First-principles data

Within r2SCAN+rVV10, monoclinic Bi₃InSn₂Se₈ in C2/m is found to have a ΔH_f of -0.5 eV/atom.

Within BEEF-vdW, on RPBE's structures, the (0001) surface of Fe6CoGe in R-3m is found to have a BEEF-vdW oxygen adsorption energy E_ads of -0.43 eV.

Within r2SCAN+rVV10, cubic Cu₇Au in Fm3̄m is found to have a ΔH_f of 0.0 eV/atom.

The (301) surface of Na2CdSnS4 in I-4 was studied in r2SCAN, where its E_surf equals 0.4 J/m^2.

Within r2SCAN, the (010) face of monoclinic Hf₄C₃ in C2/c is found to have an E_surf of 2.7 J/m^2.

tetragonal MgInGaTe₄ in I4̄ was studied in the study of doping limits (r2SCAN+rVV10, against HSE06's band edges), where its n-type doping limit below the CBM equals 0.663 eV and its p-type doping limit above the VBM equals 0.74 eV.

Within HSE06, orthorhombic Cs₂Pd₃Se₄ in Fmmm is found to have a calculated band gap E_g of 1.8 eV.

The selenium interstitial in monoclinic W₂NCl₉ in P2₁/c was studied in the study of a defect (r2SCAN+rVV10, against HSE06's band edges, with one trapped carrier's self-interaction removed), where its defect formation enthalpy at mid-gap E_F under the growth conditions most favourable to the defect equals 0.49 eV and its interstitial formation energy at mid-gap (elemental reference) equals 0.49 eV.